We ran PET-OMat-S (machine-learned potential) on Ta2Cu [P4/mmm, No. 123] and found that its lowest ω_opt(Γ) (< 0 if imaginary) is 38.56 cm⁻¹.

When O3-NaCoO2 [R-3m] (at 10 GPa) is calculated with PBE, the lowest ω_opt(Γ) (< 0 if imaginary) is 223.5 cm⁻¹.

We ran revPBE on Mo6SiAs [Pm-3] (remark: doubtful: it includes the strain energy of another functional's geometry) and found that its formation enthalpy is -0.16 eV atom⁻¹.

We ran LDA on AgSb2Au [Cmmm, No. 65] (external pressure of 1.5 GPa) and found that its cell length a is 3.063 Å, its lattice constant b is 5.590 Å, its cell parameter along the c axis is 9.885 Å, its calculated density is 10.76 g/cm3, its average nearest-neighbor distance is 2.900 Å and its min. Au–1NN distance is 2.893 Å.

We ran PBEsol on ScPb2NbO6 [Pmm2, No. 25] (+0.8% [010] uniaxial strain) and found that its strain energy is 0.429 meV per atom and its uniaxial stress (+ tensile, − compressive) is 1.362 GPa.

When W4GaS8 [F-43m] is calculated with PET-MAD-S 1.6 (machine-learned potential), the cell volume per atom is 17.7 A^3/atom.

We ran PET-OMAD-S (machine-learned potential) on SnGeO4 [I-4m2, No. 119] (-1.2% [001] uniaxial strain) and found that its cell volume per atom is 12.1 A^3/atom.

When Ti3Ta3Al2C4 [P3m1] is calculated with MACE-MPA-0 (machine-learned potential) (remark: without LO-TO splitting), the highest-frequency Γ mode without LO–TO splitting is 650 cm⁻¹.